Computed values

TaRu2Zn (space group P4/mmm) was studied in r²SCAN, where its real permittivity ε′ at 633 nm equals 17 and its imaginary part of the relative permittivity at 633 nm equals 21.

FeUBr6 (space group C2/m) was studied in r²SCAN+U+rVV10, where its effective mass of holes at an angle of 15° to [101] equals 26 m0 and its effective mass of holes at an angle of 15° to [10−1] equals 26 m0.

Within r²SCAN, Na2Be2Si3O9 (space group Pnma) is found to have a distance to the convex hull of 5 meV per atom, a cohesive energy (E_coh) of 5.95 eV per atom and a D_calc of 2.57 g cm⁻³.

LaPdPtIn2 (space group P4/nmm) was studied in r²SCAN, where its unscreened free-electron (Drude) plasma energy equals 4.32 eV, its minimum unscreened ħω_p over polarizations equals 2.91 eV, its lowest plasmon excitation energy equals 11.51 eV, its −ε1/ε2 at 633 nm equals 0.39, its absorptance averaged over the solar spectrum in the opaque limit equals 38 % and its T_vis of a 10 nm film equals 38 %.

Within r²SCAN+rVV10, Ti3VS8 (space group R-3m) is found to have a nearest-neighbour bond length d(V–S) of 2.38 angstrom and a nearest-neighbour bond length d(Ti–S) of 2.41 angstrom.

NaH6TeO6F (space group R3) was studied in r²SCAN+rVV10 shifted to the HSE06 gap, where its real part of the refractive index at 589 nm with the electric field perpendicular to c equals 1.61 and its n (E ∥ c, λ = 589 nm) equals 1.60.

Cu2ZrSb2O4Se2 (space group I4/mmm) was studied in r²SCAN, where its imaginary part of the dielectric constant due to interband transitions at 0.5 eV equals 0.03, its imaginary part of the dielectric constant due to interband transitions at 0.75 eV equals 1.3, its imaginary part of the dielectric constant due to interband transitions at 1 eV equals 2.4, its imaginary part of the dielectric constant due to interband transitions at 1.25 eV equals 16, its imaginary part of the dielectric constant due to interband transitions at 1.5 eV equals 9.3 and its imaginary part of the dielectric constant due to interband transitions at 2 eV equals 11.

TiVS3 (space group P21/m) was studied in r²SCAN, where its N(EF) equals 0.25 per eV per atom.

Within r²SCAN+rVV10, BaSn2Bi3 (space group Pmmn) is found to have an imaginary part of the dielectric constant due to interband transitions at 0.5 eV of 37, an imaginary part of the dielectric constant due to interband transitions at 0.75 eV of 39, an imaginary part of the dielectric constant due to interband transitions at 1 eV of 34, an imaginary part of the dielectric constant due to interband transitions at 1.25 eV of 32, an imaginary part of the dielectric constant due to interband transitions at 1.5 eV of 28 and an imaginary part of the dielectric constant due to interband transitions at 2 eV of 21.

Within r²SCAN+U, Na4LiCoF8 (space group Cmmm) is found to have a hole mass along the a-axis of 25 m0.

K3LaU2Se6 (space group C2/m) was studied in r²SCAN+rVV10, where its per-atom electron population of the occupied K(3p) states equals 6.0, its occupied K 3p band centre relative to the VBM equals -14.87 eV, its per-atom electron population of the occupied La(5d) states equals 1.8, its per-atom electron population of the occupied La(4f) states equals 0.2, its occupied La 4f band centre relative to the VBM equals -2.63 eV and its per-atom electron population of the occupied U(6d) states equals 1.9.

BaIn (space group Cmcm) was studied in r²SCAN, where its lightness in the CIE L*a*b* color space equals 78, its CIELAB red-green coordinate a* equals -1, its CIE b* equals -3 and its C*ab equals 3.

Sr3ScCrO6 (space group R-3c) was studied in r²SCAN+U, where its ΔE to next VB (same spin) equals 0.00 eV.

Within r²SCAN+rVV10, Ti2Se9 (space group P-1) is found to have a shear modulus μ of 10.4 GPa, a Young's modulus (Y) of 26.3 GPa, a Poisson's coefficient ν of 0.27, a D_calc of 4.74 g cm⁻³, a bulk modulus of 15.8 GPa and an AU of 2.1.

MgMn2O4 (space group I4_1/amd) was studied in r²SCAN+U, where its mn* parallel to the (001) plane equals 0.91 m0 and its electron effective mass along the c axis equals 5.1 m0.

Ni6AuZnN2 (space group Fm-3m) was studied in r²SCAN, where its lightness in the CIE L*a*b* color space equals 66, its CIELAB red-green coordinate a* equals -2, its CIE b* equals -1 and its C*ab equals 3.